Calculated properties

HSE06 gives a cobalt substitutional on gallium in indium gallium zinc oxide [P2/m, monoclinic] (Ga and Zn ordered in rows, charge 0, spin 2, about Cs symmetry, nucleus: In with 6 O at 2.16 to 2.24 Å, 3.66 Å from the atom with the most spin) (remark: the isotropic part lacks core polarization) a principal ¹¹⁵In hyperfine coupling constant of smallest magnitude of -2.90 MHz, a ¹¹⁵In A-tensor principal component (middle in magnitude) of -3.97 MHz and a ¹¹⁵In HFC tensor principal value of greatest magnitude of -4.15 MHz.